| crystal | space group | case | method | result |
|---|---|---|---|---|
| Sc₂S | P3̄m1, #164 | - | DFT-r2SCAN | unit-cell edge length a 3.541 angstrom; unit cell dimension c 5.746 angstrom; volumetric mass density 3.246 g/cc; mean nearest-neighbor separation 2.563 angstrom; shortest S–neighbor distance in the first coordination shell 2.563 angstrom; d_max from S to its first coordination shell 2.563 angstrom |
| ordered Mg₀.₅Zn₀.₅O | P6̄m2, #187 | at 4 GPa | DFT-r2SCAN | unit-cell edge length a 3.443 angstrom; unit cell dimension c 4.237 angstrom; volumetric mass density 4.644 g/cc; mean nearest-neighbor separation 1.988 angstrom; shortest O–neighbor distance in the first coordination shell 1.988 angstrom; d_max from O to its first coordination shell 2.119 angstrom |